crystal & space group & case & theory & remark & result \\
\hline
rhombohedral ZnInGaO$_4$ & R3m, rhombohedral & Li$_\text{In}$, ordered model, charge -2, no free-carrier scattering, 1e20 defects/cm³, averaged over directions & PBEsol (partly with r2SCAN force constants) + T-matrix and Boltzmann transport & the same calculation in r2SCAN missed its lab check on dopants that give free carriers; the defect's scattering is probably a little low; the real, disordered material conducts heat much less well; rough, as an atom is too loosely held to be harmonic & LTC at 300 K with a 20 nm boundary MFP 4.61 W/(m K); LTC at 300 K with a 100 nm boundary MFP 7.71 W/(m K); LTC at 300 K with a 1000 nm boundary MFP 12.8 W/(m K) \\
baddeleyite-type HfO$_2$ & - & P$_\text{Hf}$, charge -1, P relaxed off the site, no free-carrier scattering, 1e20 defects/cm³, averaged over directions & HSE06 (partly with r2SCAN force constants) + T-matrix and Boltzmann transport & the same calculation in r2SCAN missed its lab check on dopants that give free carriers; the defect's scattering is probably a little low; the host's anharmonic force constants fit less well than usual & LTC at 300 K with the defect modelled solely by changes in interatomic force constants 10.8 W/(m K) \\
cubic AlAs & - & Se$_\text{As}$, charge +1, no free-carrier scattering, 1e20 defects/cm³ & HSE06 (partly with r2SCAN force constants) + T-matrix and Boltzmann transport & the same calculation in r2SCAN missed its lab check on dopants that give free carriers; the change in the bonds probably reaches beyond the atoms calculated & lattice thermal conductivity at 300 K with defect scattering from the mass difference only 99.2 W/(m K) \\
wurtzite GaN & - & Cr$_\text{Ga}$, charge +1, 2 unpaired electrons, no free-carrier scattering, 1e20 defects/cm³, averaged over directions & PBEsol (partly with r2SCAN force constants) + T-matrix and Boltzmann transport & the same calculation in r2SCAN missed its lab check on dopants that give free carriers; leaves out scattering by the defect's spin or reorientation; the change in the bonds probably reaches beyond the atoms calculated; from a small supercell, whose images affect the defect strongly & lattice thermal conductivity at 300 K with defect scattering from the mass difference only 200 W/(m K) \\
zinc-blende InP & F-43m & C on In's site, charge +1, no free-carrier scattering, 1e20 defects/cm³ & r2SCAN + T-matrix and Boltzmann transport & this method missed its lab check on dopants that give free carriers; the defect's scattering is probably a little low & LTC at 300 K with a 20 nm boundary MFP 3.46 W/(m K); LTC at 300 K with a 100 nm boundary MFP 7.15 W/(m K); LTC at 300 K with a 1000 nm boundary MFP 14.3 W/(m K) \\
rock salt MgO & - & N$_\text{O}$, charge +1, 2 unpaired electrons, no free-carrier scattering, 1e20 defects/cm³ & r2SCAN + T-matrix and Boltzmann transport & this method missed its lab check on dopants that give free carriers; leaves out scattering by the defect's spin or reorientation & lattice thermal conductivity at 300 K with defect scattering from the mass difference only 53.7 W/(m K) \\
beta-Ga2O3 & C2/m & vacancy on O's site, fourfold O site, neutral, 1e20 defects/cm³, averaged over directions & HSE06 (partly with r2SCAN force constants) + T-matrix and Boltzmann transport & the same calculation in r2SCAN missed its lab check; a lower structure may have been missed; this charge state may not be the stable one & LTC at 300 K with a 20 nm boundary MFP 5.02 W/(m K); LTC at 300 K with a 100 nm boundary MFP 7.62 W/(m K); LTC at 300 K with a 1000 nm boundary MFP 11.2 W/(m K) \\
4H-SiC & - & W$_\text{Si}$, 4H polytype, quasi-cubic (k) Si site, charge +2, no free-carrier scattering, averaged over directions & HSE06 (partly with r2SCAN force constants) + T-matrix and Boltzmann transport & the same calculation in r2SCAN missed its lab check on dopants that give free carriers; the defect's scattering is probably a little low; rough, as it's largely extrapolated to long waves; from a small supercell, whose images affect the defect strongly & lattice thermal conductivity at 300 K for a defect concentration of 1 × 10²¹ cm⁻³ 37.9 W/(m K) \\
w-InN & - & H$_\text{N}$, charge +2, no free-carrier scattering, averaged over directions & HSE06 (partly with r2SCAN force constants) + T-matrix and Boltzmann transport & the same calculation in r2SCAN missed its lab check on dopants that give free carriers; the defect's scattering is probably a little low; rough, as an atom is too loosely held to be harmonic & κ$_{lat}$(300 K) at a defect concentration of 1×10¹⁷ cm⁻³ 131 W/(m K); 300 K lattice thermal conductivity at a defect density of 1E18 cm-3 125 W/(m K); lattice thermal conductivity at 300 K for a defect concentration of 1 × 10¹⁹ cm⁻³ 95.0 W/(m K); phonon thermal conductivity at 300 K and a defect density of 1 × 10²⁰ cm⁻³ 42.7 W/(m K); lattice thermal conductivity at 300 K for a defect concentration of 1 × 10²¹ cm⁻³ 14.2 W/(m K) \\
cubic BAs & - & Ni$_\text{i}$, neutral & PBEsol (partly with r2SCAN force constants) + T-matrix and Boltzmann transport & the same calculation in r2SCAN missed its lab check & κ$_{lat}$(300 K) at a defect concentration of 1×10¹⁷ cm⁻³ 1250 W/(m K); 300 K lattice thermal conductivity at a defect density of 1E18 cm-3 1160 W/(m K); lattice thermal conductivity at 300 K for a defect concentration of 1 × 10¹⁹ cm⁻³ 738 W/(m K); phonon thermal conductivity at 300 K and a defect density of 1 × 10²⁰ cm⁻³ 208 W/(m K); lattice thermal conductivity at 300 K for a defect concentration of 1 × 10²¹ cm⁻³ 50.8 W/(m K) \\
cubic diamond (C) & - & Li$_\text{i}$, charge -1, no free-carrier scattering & HSE06 (partly with r2SCAN force constants) + T-matrix and Boltzmann transport & the same calculation in r2SCAN missed its lab check on dopants that give free carriers; from a small supercell, whose images affect the defect strongly & κ$_{lat}$(300 K) at a defect concentration of 1×10¹⁷ cm⁻³ 2610 W/(m K); 300 K lattice thermal conductivity at a defect density of 1E18 cm-3 2520 W/(m K); lattice thermal conductivity at 300 K for a defect concentration of 1 × 10¹⁹ cm⁻³ 1960 W/(m K); phonon thermal conductivity at 300 K and a defect density of 1 × 10²⁰ cm⁻³ 987 W/(m K); lattice thermal conductivity at 300 K for a defect concentration of 1 × 10²¹ cm⁻³ 409 W/(m K) \\
zinc blende GaP & - & In$_\text{Ga}$, neutral & HSE06 (partly with r2SCAN force constants) + T-matrix and Boltzmann transport & the same calculation in r2SCAN missed its lab check & κ$_{lat}$(300 K) at a defect concentration of 1×10¹⁷ cm⁻³ 114 W/(m K); 300 K lattice thermal conductivity at a defect density of 1E18 cm-3 111 W/(m K); lattice thermal conductivity at 300 K for a defect concentration of 1 × 10¹⁹ cm⁻³ 92.1 W/(m K); phonon thermal conductivity at 300 K and a defect density of 1 × 10²⁰ cm⁻³ 54.7 W/(m K); lattice thermal conductivity at 300 K for a defect concentration of 1 × 10²¹ cm⁻³ 26.0 W/(m K) \\